Simulation summary

## a-InGaZnO4, Zn atom (neighbours O at 1.93, 1.99, 2.02 and 2.04 Å; H at 1.67 Å; nearest metal In at 2.95 Å; 1.67 Å from the defect) at interstitial H (charge 0; as H on metal; nearest metals Zn at 1.7 Å, In at 1.9 Å, Ga at 2.8 Å, Zn at 2.8 Å and In at 2.9 Å)
r2SCAN results
remark: a learned potential made the glass; the structure isn't a minimum in HSE06; this form is never the stable one in HSE06
s-projected atomic spin population (PAW sphere): -0.008 electrons
p contribution to the atom's net spin in its projector augmented-wave (PAW) sphere: -0.010 electrons
d contribution to the atomic spin moment inside the PAW sphere: 0.094 electrons